* MgHgSi₂P₄(102) [I4̄, No. 82]: DFT-r2SCAN γ_surf 0.83 J/m²